Calculated properties

According to r2SCAN, ZrNH (Pnma) has a relative energy of the ZrBeSi-type form of 88 meV per atom.
According to r2SCAN, Bi₆TcO₁₂ (bismuth technetium oxide) (P1̄) has a volume of 15.3 Å³/atom.